Calculated properties

Task: estimate the PBEsol result for a neutral interstitial H atom in YSc2InN (P4/mmm, tetragonal) (30-atom simulation cell, with respect to the elemental phases).
Answer: defect formation energy -0.04 eV

Q: What does r2SCAN give for Mn substituting for Cu in Ru2NiCu (P4/mmm) (1 in 9)?
A: The lattice parameter along the a axis is 2.579 Å, the c-axis lattice parameter is 7.480 Å, the mean distance between the dopant and its 12 nearest neighbours is 2.636 Å and the relative variation of the volume per atom is 0.490 %.

Task: estimate the r2SCAN result for Au incorporated on the Cu sublattice in LaYCu2 (Fm-3m, cubic) (1 in every 16 substituted).
Answer: D(E) averaged from about 0.4 eV below to about 0.4 eV above EF 0.754 states/eV per atom

Task: estimate the r2SCAN+SOC result for a (110)-oriented surface of RuIr5 (P4/mmm, tetragonal) (3.8 Å thin film).
Answer: D(E) averaged from about 0.2 eV below to about 0.2 eV above EF 1.774 states/eV per atom

Q: What does HISS give for Ge incorporated on the Si sublattice (4-fold site) in Ca2Ni4AlSi3 (C222, orthorhombic) (1 in every 9 substituted) (remark: doubtful: it relaxed to a cell whose proportions differ from the given one's by over 8%)?
A: The D(E) averaged from about 0.4 eV below to about 0.4 eV above EF is 0.389 states/eV per atom.

Q: What does r2SCAN give for a (001)-oriented surface of Pd5Al2 (C2/c, monoclinic) (7.1 Å thin film)?
A: The specific surface energy is 1.67 J/m2.

Q: What does PBEsol+U give for P incorporated on the O sublattice in PuO2 (Fm-3m, cubic) (dopant: P, 6.25%) (remark: doubtful: the cells may be in different spin or electronic states, so their differences needn't come from the stated change)?
A: The D(E) averaged from about 0.4 eV below to about 0.4 eV above EF is 0.599 states/eV per atom, the spin polarization near the Fermi level is 47.42 %, the total magnetic moment per cell is 31.47 μ_B and the largest local magnetic moment (spin contribution) is 4.146 μ_B.

Q: What does LDA give for a 2D slab of Pt3TeSe5 (R3, rhombohedral) (2L)?
A: The calculated direct band gap is 0.359 eV.

Q: What does PBEsol give for a (100)-oriented surface of Ta3Nb2Fe (Cmmm, orthorhombic) (9.0 Å thin film)?
A: The WF is 4.64 eV.

Q: What does HSE06 give for the (001) surface of Co5Se8 (F-43m) (9.7 Å film)?
A: The D(E) averaged from about 0.2 eV below to about 0.2 eV above EF is 0.199 states/eV per atom.

Task: estimate the HSE06 result for Pb incorporated on the Sn sublattice (site 2 of 2) in Ba4Sn3O10 (I4/mmm, tetragonal) (1 in every 6 substituted).
Answer: calculated largest energy gap near the Fermi level 2.697 eV and calculated occupied-unoccupied gap 2.697 eV

Q: What does PBEsol give for Co2PtRh12 (I4/m, tetragonal)?
A: The magnetic moment is 0.29 μB per atom.

Task: estimate the r2SCAN result for Be incorporated on the Sn sublattice in LiNbO3-type ZnSnO3 (1 in every 8 substituted).
Answer: lattice parameter along the a axis 5.208 Å, c-axis lattice parameter 14.19 Å, mean distance between the dopant and its 6 nearest neighbours 2.258 Å and relative variation of the volume per atom -1.186 %

Task: estimate the HSE12s result for In incorporated on the Al sublattice in MoCo3Al2 (P4/mmm, tetragonal) (dopant: In, 12.5%) (remark: doubtful: the cell isn't fully relaxed).
Answer: D(E) averaged from about 0.4 eV below to about 0.4 eV above EF 0.236 states/eV per atom

Task: estimate the LDA result for Lu incorporated on the Ti sublattice in TiS3 (P21/m, monoclinic) (1 in every 8 substituted) (remark: doubtful: it includes the strain energy of another functional's geometry).
Answer: substitution energy -0.04 eV

Q: What does PBEsol give for CoNiB2 (Amm2, orthorhombic)?
A: The calculated bandgap is 0.00 eV.

Task: estimate the r2SCAN+SOC result for ZrGa2Al (I-4m2, tetragonal).
Answer: D(E) averaged from about 0.4 eV below to about 0.4 eV above EF 0.285 states/eV per atom

Q: What does vdW-DF3-opt2 give for a (110)-oriented surface of BSi2P (I-42d, tetragonal) (5.3 Å thin film)?
A: The WF is 4.93 eV.

Task: estimate the MS0 result for a (110)-oriented surface of MoRh (P4/mmm, tetragonal) (9.6 Å thin film).
Answer: WF 4.43 eV

Task: estimate the HSE06 result for Fe incorporated on the Ir sublattice (site 1 of 2) in Sc4Ir3Ni (I4/mmm, tetragonal) (1 in every 12 substituted).
Answer: D(E) averaged from about 0.4 eV below to about 0.4 eV above EF 0.306 states/eV per atom

Task: estimate the LDA result for a neutral interstitial H atom in NbWMo2Se8 (Cm, monoclinic) (24-atom simulation cell, with respect to the elemental phases) (remark: doubtful: it includes the strain energy of another functional's geometry).
Answer: defect formation energy 0.14 eV

Q: What does r2SCAN+D3(BJ) give for Bi incorporated on the Se sublattice (site 3 of 4) in In8Te3Se4S (P3m1, trigonal) (1 in every 12 substituted) (remark: doubtful: the moment doesn't fit the electron count, so bands are partly filled on this k-mesh)?
A: The total magnetic moment per cell is 0.556 μ_B and the largest local magnetic moment (spin contribution) is 0.101 μ_B.

Q: What does r2SCAN give for Nb incorporated on the W sublattice (next to 6 Mo and 2 W) in W5Mo7 (C2/m, monoclinic) (1 in every 15 substituted)?
A: The substitution energy is -0.41 eV.

Task: estimate the PBEsol result for YScN2 (C2/m).
Answer: lowest ω_opt(Γ) (< 0 if imaginary) 111.6 1/cm